Computed values

According to AM05, Hg<sub>In</sub> in InAuZrTe<sub>3</sub> (P-1) (1 in 6) (remark: doubtful: it includes the strain energy of another functional's geometry) has a substitution energy of 0.36 eV.
According to HSEsol, P<sub>i</sub><sup>0</sup> in Ba<sub>3</sub>Cu<sub>4</sub>P<sub>4</sub> (P-3m1) (33-atom cell) has a density of states within about 0.4 eV of the Fermi level of 0.216 states/eV per atom.
At the HSE level, C<sub>i</sub><sup>0</sup> in CaY<sub>3</sub>Ag<sub>4</sub> (P4/mmm) (32-atom cell, from the pure elements) (remark: doubtful: it includes the strain energy of another functional's geometry) shows a formation energy of 0.92 eV.
According to HSE, K<sub>2</sub>Na<sub>2</sub>Ag<sub>2</sub>SbBi (Pm) has a volume of 31.8 Å³/atom.
According to r2SCAN+rVV10, ScAgZrS4 (Imma) has a calculated widest gap near the Fermi level of 0.786 eV and a calculated gap between filled and empty levels of 0.786 eV.
According to rVV10, W<sub>3</sub>MoSe<sub>2</sub>Te<sub>6</sub> (P-6m2) has a calculated widest gap near the Fermi level of 0.336 eV and a calculated gap between filled and empty levels of 0.336 eV.
At the r2SCAN+D3(BJ) level, ScIn<sub>2</sub>AlN<sub>4</sub> (100) (I-4) (9.6 Å film) shows a surface energy of 3.20 J/m2.
At the vdW-DF2 level, TaIrRh (10-10) (P6<sub>3</sub>/mmc) (11.4 Å film) shows a work function of 3.95 eV.
At the HSE level, La<sub>2</sub>Ti<sub>2</sub>SiO<sub>9</sub> (C2/m) shows a calculated widest gap near the Fermi level of 4.234 eV and a calculated gap between filled and empty levels of 4.234 eV.
According to optPBE-vdW, CuMn<sub>2</sub>InSe<sub>4</sub> (I-42m) has a largest spin moment on one atom of 3.977 μB.
According to GGA-PBEsol, TiRuCoAl (F-43m) has a bulk modulus of 217 GPa.
According to r²SCAN, RuNiGaAl (Pmmm) has a lattice constant a of 3.031 Å, a lattice constant b of 4.068 Å and a lattice constant c of 4.091 Å.
At the EAM (force field) level, AgAu<sub>5</sub>Cu (Imm2) (remark: doubtful: the cell and its end members may not have kept one structure) shows an energy of mixing from Ag6Cu and Au6Cu in the Immm structure of -17.48 meV/atom.
According to optPBE-vdW, Ca<sub>i</sub><sup>0</sup> in Ca<sub>2</sub>Rh<sub>3</sub>AlSi<sub>4</sub> (P-4m2) (30-atom cell, from the pure elements) (remark: doubtful: it includes the strain energy of another functional's geometry) has a formation energy of 3.62 eV.
According to GGA-PBEsol, CaPt6B2 (P6/mmm) has a density of states within about 0.2 eV of the Fermi level of 0.300 states/eV per atom, a shear modulus (Hill average) of 43.79 GPa, a Young's modulus (Hill average) of 121.8 GPa, an elastic constant C11 of 277.3 GPa, an elastic constant C12 of 144.7 GPa and an elastic constant C13 of 105.9 GPa.
At the SevenNet-0 (machine-learned potential) level, V<sub>Ca</sub><sup>0</sup> in Ca<sub>2</sub>PdCuP<sub>2</sub> (P-6m2) (24-atom cell, from the pure elements) shows a formation energy of 3.15 eV.